Within r2SCAN+rVV10 with PBEsol's Born charges and ε∞, a rutile TiO2 supercell (16 formula units) with 1 Y substituting for Ti and 1 Cl for O (energetically preferred among the configurations studied, no residual stress, space group No. 8 (Cm), a ≤ b (ideal rutile host axes), monodomain at 0 K with strain held fixed) (remark: this method missed its lab check; the rutile cell can't hold a distortion that may lower it; the cell is polar, so this may be a frozen ferroelectric's response; undoped rutile TiO2 comes out much too soft) is found to have a dielectric constant along b between fields of ±1 MV/cm of 103, an induced polarization along b at 1 MV/cm (stiffer sense) of 8.90 μC/cm², an energy storage density at 1 MV/cm along b, in the stiffer direction of 4.12 J/cm³, a b-axis polarization induced by a 1 MV/cm field of the softer polarity of 9.14 μC/cm² and a b-axis energy storage density (ESD) at 1 MV/cm in the softer sense of 4.26 J/cm³.

a (110) superlattice of perovskite BaTiO3 and BaSnO3 (3 and 1 cation planes in turn, stress-free, space group Pmm2, pseudocubic axes a ≤ b, single domain at 0 K and fixed strain) was studied in PBEsol (remark: the same calculation in r2SCAN+rVV10 missed its lab check; the cell is polar, so this may be a frozen ferroelectric's response), where its secant permittivity along the layer normal between ±1 MV/cm equals 70.8, its P(1 MV/cm) − P(0) normal to the layers equals 6.18 μC/cm² and its stored energy density ∫E dP from 0 to 1 MV/cm normal to the layers equals 3.04 J/cm³.